According to PBEsol, Zr2WSiO8 (space group R3m) (remark: doubtful: a missing or small moment may come from starting with too little spin, or none) has a density of states within about 0.4 eV of the Fermi level of 0.347 states/eV per atom.
According to PBEsol, CoNi7Al8 (space group Pmmm) (+0.5% biaxial strain in the (001) plane) has a density of states within about 0.4 eV of the Fermi level of 0.479 states/eV per atom, a spin polarisation near the Fermi level of -2.36 % and a largest spin moment on one atom of 0.407 μB.
According to PBE, Fe6AgSn4 (space group R-3m) has a density of states within about 0.4 eV of the Fermi level of 0.661 states/eV per atom, a spin polarisation near the Fermi level of -31.48 % and a largest spin moment on one atom of 2.110 μB.
According to optB86b-vdW, MoFe₂Al (space group I4/mmm, #139) has a density of states within about 0.4 eV of the Fermi level of 0.691 states/eV per atom and a largest spin moment on one atom of 1.006 μB.
According to r2SCAN, ZrTa₃Si₄ (space group Cmc2₁, #36) has a density of states within about 0.4 eV of the Fermi level of 0.470 states/eV per atom.
At the AM05 level, RuCo₂NiSi₈ (space group R3m, #160) shows a density of states within about 0.4 eV of the Fermi level of 0.322 states/eV per atom.
According to LAK, Ru₃Cu₂NiAl₆ (space group Cmmm, #65) has a density of states within about 0.4 eV of the Fermi level of 0.248 states/eV per atom.
According to GFN1-xTB (tight binding), Si₈C₃Ge₅ (space group Cm, #8) (+2.4% biaxial strain in the (001) plane) has a density of states within about 0.4 eV of the Fermi level of 0.167 states/eV per atom, an energy relative to the unstrained cell of 12.57 meV/atom and a mean in-plane stress, positive in tension of 4.400 GPa.
At the PBE level, Be₁₂Mn (space group I4/mmm, #139) (on the lattice of Be12Ti) shows a density of states within about 0.4 eV of the Fermi level of 0.197 states/eV per atom, a spin polarisation near the Fermi level of -20.74 % and a largest spin moment on one atom of 2.023 μB.
According to PBEsol, TiMo₂C₃ (space group P6̄m2, #187) (+3% biaxial strain in the (0001) plane) has a density of states within about 0.4 eV of the Fermi level of 0.467 states/eV per atom.
At the r2SCAN level, TiAl2NbCo8 (space group R3m) (remark: doubtful) shows a density of states within about 0.4 eV of the Fermi level of 0.972 states/eV per atom, a spin polarisation near the Fermi level of -30.74 % and a largest spin moment on one atom of 1.681 μB.
At the PBEsol level, MgAgN (space group Pnma) (-1.6% uniaxial strain along [100]) shows a density of states within about 0.4 eV of the Fermi level of 0.159 states/eV per atom, an energy relative to the unstrained cell of 0.688 meV/atom and a uniaxial stress, positive in tension of -1.084 GPa.
At the PBE+D3(BJ) level, MoTiS₄ (space group P3̄m1, #164) (+3% biaxial strain in the (0001) plane, other dimensions held) (remark: doubtful: the average over energy may be far from the value at the Fermi level itself, and can even change the other way) shows a density of states within about 0.4 eV of the Fermi level of 0.236 states/eV per atom.
According to vdW-DF-cx, NbW₃O₈ (space group Cmmm, #65) (+1.5% uniaxial strain along [001]) (remark: doubtful: the cells may differ in a second way, such as a distortion that only some of them made, so their differences needn't come from the stated change) has a density of states within about 0.4 eV of the Fermi level of 0.383 states/eV per atom.
At the r2SCAN level, KTiH3 (space group Pm-3m) (remark: not the ground state; doubtful) shows a density of states within about 0.4 eV of the Fermi level of 0.716 states/eV per atom.
According to WC, WTiAl₁₀ (space group P312, #149) (-3% uniaxial strain along [0001]) (remark: doubtful) has a density of states within about 0.4 eV of the Fermi level of 0.468 states/eV per atom.
According to WC, ordered Ta₀.₅Nb₀.₅Ru (space group P4mm, #99) (remark: doubtful: the average over energy may be far from the value at the Fermi level itself, and can even change the other way) has a density of states within about 0.4 eV of the Fermi level of 0.856 states/eV per atom.
According to r2SCAN, Ni (space group Fm-3m) (remark: doubtful: the average over energy may be far from the value at the Fermi level itself, and can even change the other way) has a density of states within about 0.4 eV of the Fermi level of 2.115 states/eV per atom.
According to PBEsol, TaWMo₂N₄ (space group P3m1, #156) has a density of states within about 0.4 eV of the Fermi level of 0.408 states/eV per atom.
At the PBEsol level, MnGa₄ (space group Im3̄m, #229) (remark: doubtful) shows a density of states within about 0.4 eV of the Fermi level of 0.355 states/eV per atom.
At the PBE level, Ti₂CdPb (space group Imma, #74) shows a density of states within about 0.4 eV of the Fermi level of 0.931 states/eV per atom and an energy relative to the Pmmm order of -6.060 meV/atom.
According to PBEsol, Nb₂O₂F₃ (space group C2/c, #15) (remark: doubtful) has a density of states within about 0.4 eV of the Fermi level of 0.399 states/eV per atom.
According to vdW-DF-C09, TaNb₆N₇ (space group R3̄m, #166) has a density of states within about 0.4 eV of the Fermi level of 0.486 states/eV per atom.
According to LDA, ordered W₀.₅Mo₀.₅N (space group P3̄m1, #164) has a density of states within about 0.4 eV of the Fermi level of 0.365 states/eV per atom and an energy relative to the P3m1 order with 12% unlike pairs of 0.509 meV/atom.